When the reaction As-Se + HCl → As-Cl + H-Se of one molecule with one As-Se bond in non-crystalline As2Se3 (at one 2.4 Å bond picked as typical, with the attacked As bonded to 3 Se, and the leaving Se to 1 Se and 1 As at an angle of 97° to the bond, with the molecule beside it, before it reacts) is calculated with r²SCAN+rVV10 (remark: a learned potential made the glass), the distance from the attacked As to the leaving Se is 2.40 Å, the distance from the attacked As to the molecule's Cl is 5.43 Å, the distance from the molecule's Cl to the transferred H is 1.34 Å and the distance from the leaving Se to the transferred H is 4.39 Å.